Li2CuSb [F-43m] by DFT (PBEsol) -> lowest zone-centre optic mode frequency (negative when imaginary) 130.9 cm-1, Tr(κL)/3 at 300 K 4.442 W/(m K), mean κ_lat of the monoisotopic crystal at T = 300 K 4.478 W/(m K)
sphalerite-type CdTe, under biaxial strain of +1.5% in the (111) plane by DFT (PBEsol) -> lowest zone-centre optic mode frequency (negative when imaginary) 137.1 cm-1, Tr(κL)/3 at 300 K 6.317 W/(m K), in-plane (⊥ c) lattice thermal conductivity at 300 K 6.266 W/(m K), c-axis phonon thermal conductivity κph at T = 300 K 6.419 W/(m K), mean κ_lat of the monoisotopic crystal at T = 300 K 6.445 W/(m K); vs experiment: unstrained CdTe (F-43m): thermal conductivity = 6.2 W/(m K), thermal conductivity = 6.28 W/(m K); unstrained CdTe (cubic, F-43m): thermal conductivity = 6.3 W/(m K) (300 K)